DFT results

- monoclinic HfO2 (P21/c), C on O's site next to N on O's site: DFT-r2SCAN (remark: C_O–N_O(+7) may not be converged; a level of C_O–N_O may be missing) metastable (6+/7+) level relative to the valence band maximum -0.17 eV
- Sr2RhF7 (P21/c), (102) surface, ending in 4 F over F, from the bulk band edges: DFT-r2SCAN E_vac − E_VBM 6.94 eV
- Mg2SiSe4 (Pnma), (121) surface, ending in Se over 2 Se: DFT-r2SCAN theoretical forbidden gap width at the crystal surface 2.22 eV
- Mo0.75Pt0.25S2 (R3m), random alloy: r2SCAN+rVV10 (remark: The cell didn't keep the structure that is given, since its atoms lie 0.32 Å (rms) from their sites, so its values are those of a distorted form) mixing energy 30.7 meV atom⁻¹, regular-solution coefficient of the mixing energy 0.492 eV per shared site, spin magnetisation per atom 0.03 μ_B/atom, density ρ 5.32 g cm⁻³, volume in excess of the Vegard's law prediction 6.5 %
- rubidium copper trichloride (C2/c, no. 15), (0 0 1) surface, top layer Rb, then Cl, from the bulk band edges: DFT-HSE06 E_vac − E_VBM 7.03 eV
- intermetallic ErNiGa (Pnma, no. 62), (0 0 1) surface, top layer Er, then Ni: DFT-r2SCAN displacement of surface erbium atoms away from the middle of the slab -0.18 angstrom
- CaTi2O5 (Pbam), Ni on Ti's site, site 4h at 0.12 0.64 0.5: r2SCAN with HSE06 band edges (remark: further charges may be stable) number of singly occupied orbitals in the +4 charge state 4, number of singly occupied orbitals in the +2 charge state 4, number of singly occupied orbitals in the +1 charge state 3, number of singly occupied orbitals in the 0 charge state 2, number of singly occupied orbitals in the -1 charge state 1, number of singly occupied orbitals in the -2 charge state 2
- wolframite indium tantalate (P2/c, no. 13), substitutional Cr on the Ta site (Cr_{Ta}): r2SCAN with HSE06 band edges (remark: further charges may be stable) number of singly occupied orbitals in the +1 charge state 0.00, number of singly occupied orbitals in the 0 charge state 1, number of singly occupied orbitals in the -1 charge state 2, number of singly occupied orbitals in the -2 charge state 3